Simulation summary

At the r2SCAN+rVV10 level, ScOI [P4/nmm] shows a density of 4.99 g cm⁻³, an energy above the convex hull of competing phases of 38 meV/atom and an E_coh of 5.64 eV atom⁻¹.
At the HSE06 level, ZrSn3O8 [No. 3] shows a calculated energy gap of 4.19 eV.
At the DD-r2SCANH with spin-orbit coupling level, BiI3 [No. 63] shows an E_g^dir − E_g (DD-r2SCANH) of 0.22 eV.
According to r2SCAN+rVV10, ZrPSe [No. 139] has a formation enthalpy of -1.19 eV atom⁻¹.
According to r2SCAN, SrSnN2 [No. 122] has an average volume per atom of 17.0 Å³ per atom.
At the r2SCAN level, LaCuSi [No. 194] shows a formation enthalpy of -0.67 eV atom⁻¹.
At the r2SCAN level, olivine-type LiScGeO4 shows a density of 3.95 g cm⁻³, an energy above the convex hull of competing phases of 5 meV/atom and an E_coh of 5.67 eV atom⁻¹.
According to r2SCAN, MnNiZn [No. 107] has an average volume per atom of 12.7 Å³ per atom.
At the r2SCAN+rVV10 level, CuGeI3 [No. 156] shows a net magnetization of 0.00 μ_B/atom.
According to r2SCAN, ordered Ba0.75Ca0.25Nd2PdO5 [No. 87] (ISPIN = 1) has a density of 7.30 g cm⁻³.
According to PBEsol, Ba2IrPt2 [Cmce] has a formation enthalpy of -0.52 eV atom⁻¹.
At the r2SCAN+D4 level, a (001)-oriented surface of CdI [No. 12] shows an E_surf of 0.20 J/m^2.
According to r2SCAN, a (101)-oriented surface of Mg2Ni5CuB [No. 123] (ISPIN = 1) has an E_surf of 1.98 J/m^2.
At the r2SCAN level, ZrSnTe [No. 129] shows a formation enthalpy of -0.78 eV atom⁻¹.
At the VASP (PBEsol with hybrid band edges) level, Ge, doped with 10^20.47 cm⁻³ Ga, grown at 900 °C shows a log10 of the hole concentration in cm⁻³ of 20.47 and a decimal logarithm of the solubility in atoms per cubic centimetre of 20.67.
According to r2SCAN, Ba2RuH6 [No. 225] has a calculated energy gap of 2.15 eV.
At the r2SCAN+rVV10 level, CsBaAs [No. 216] shows a density of 4.37 g cm⁻³, an energy above the convex hull of competing phases of 185 meV/atom and an E_coh of 2.86 eV atom⁻¹.
At the r2SCAN level, SrCu2O2 [No. 141] shows a K of 83 GPa, a shear modulus of elasticity of 29 GPa and a Young's modulus (Y) of 79 GPa.
According to DD-r2SCANH with spin-orbit coupling, ZnSiO3 ilmenite has an E_g^dir − E_g (DD-r2SCANH) of 0.21 eV.
According to RPBE, a (110)-oriented surface of L21 Co2ZnGe has a RPBE-calculated carbon adsorption energy ΔE_C* of 2.17 eV, a DFT-RPBE CH3 adsorption energy of 0.98 eV and a DFT-RPBE adsorption energy of atomic carbon minus that of CH3 of 1.19 eV.
According to r2SCAN+rVV10, BeGa2I4 [No. 14] has a formation enthalpy of -0.43 eV atom⁻¹.
At the r2SCAN level, CaCoGe [Pnma] shows a net magnetization of 0.00 μ_B/atom.
At the DFT code (PBEsol) level, Si: the Si(001) surface with 2 F and 2 O added, structure 9c992d shows a ΔE vs. initial structure of -1.11 eV.
At the r2SCAN level, příbramite (CuSbSe2) [Pnma] shows a density of 5.84 g cm⁻³, an energy above the convex hull of competing phases of 85 meV/atom and an E_coh of 3.04 eV atom⁻¹.
According to VASP (PBEsol with hybrid band edges), a crystal of WS2 grown at anion share 0.7 and a temperature of 950 °C, with niobium doping of 10^20.68 per cm³ has a log10 of the hole concentration in cm⁻³ of 20.68 and a thermodynamic supersaturation of 0.248 eV.
According to r2SCAN+U, Li3FeO4 [No. 65] has an average volume per atom of 8.1 Å³ per atom.
At the r2SCAN+U level, BaNiF6 [No. 166] shows a calculated energy gap of 2.40 eV.
At the DFT code (r2SCAN) level, a crystal of BP grown at anion share 0.5 and a temperature of 1100 °C, with beryllium doping of 10^19 per cm³ shows a log10 of the hole concentration in cm⁻³ of 18.85 and a thermodynamic supersaturation of -0.0696 eV.
At the DFT code (PBEsol+U) level, a hole carrier in the corundum phase of Ga2O3 with applied lattice strains of +3% and −1.2% shows a self-trapping energy E_ST of 1.19 eV, an activation barrier for site-to-site hopping of 0.550 eV and a vertical (optical) detrapping energy of 3.06 eV.
At the r2SCAN level, the (0001) surface of TlHf5N4 [R-3m] shows an E_surf of 1.54 J/m^2.
According to r2SCAN, Li2MgOF2 [No. 139] has an energy gain upon hole self-trapping of 0.84 eV and a hole polaron level above the VBM of 2.30 eV.
At the r2SCAN level, Cs2PdPt2S4 [No. 69] shows a net magnetization of 0.00 μ_B/atom.